Calculated properties

| Compound | Symmetry | Case | Theory | Remark | Calculated bandgap [eV] | experimental value |
|---|---|---|---|---|---|---|
| TiWPb2O6 | C2/m, monoclinic | - | DFT (PBEsol) | - | 0.0 | - |
| PbGeP2 | I-42d, tetragonal | - | optB88-vdW | doubtful: the gap is so narrow that the bands may be crossed or inverted | 0.1 | - |
| SnRbCsI6 | P4_2/mmc, tetragonal | - | DFT-LDA | - | 0.0 | - |
| Be2Hf | P6/mmm | +1.5% uniaxial strain along [11-20] | DFT-LDA | - | 0.0 | - |
| Sb2O5 (antimony(V) oxide) | C2/c, monoclinic | - | HSE06 hybrid DFT | - | 2.2 | Sb2O5 (phase not stated): band gap = 3.0 eV (anodic passive film on the metal) |
| Ge2TiCl7F | Cm, monoclinic | - | HSE06 hybrid DFT | - | 2.5 | - |
| AgScBaSe3 | P2_1/m, monoclinic | - | SCAN0 | - | 2.4 | - |
| alpha-tin monoselenide | Pnma, orthorhombic | +6.75% shear, axes [100] and [001] | MS2 | - | 0.6 | unstrained SnSe (Pnma): band gap = 0.9 eV (approximate) |
| Fe5ZrSc4 | P4/mmm, tetragonal | - | DFT-LDA | - | 0.0 | - |
| ordered LaPt2Ga0.5Al1.5 | P-4m2, tetragonal | - | HSE06 hybrid DFT | - | 0.0 | - |
| In4GeSb2Te | I-42m, tetragonal | - | LAK | - | 0.3 | - |
| BiTiZr2 | Cmcm, orthorhombic | uniaxial strain ∥ [001]: -1.5% | WC | - | 0.0 | - |
| ordered Sr2AsCl0.5Br0.5 | P-1, triclinic | chemically ordered, P-1 | HSE06 hybrid DFT | - | 2.1 | - |
| NiCu4Al2 | R-3m | +2.4% uniaxial strain along [11-20], other dimensions held | r2SCAN meta-GGA | - | 0.0 | - |
| Cs6OSe2 | P-3m1, trigonal | 1.5 GPa | RS-DDH | - | 3.5 | - |
| C16H2Br2F10N4 | P-1, triclinic | - | GW (G0W0@HSE06) | - | 4.9 | - |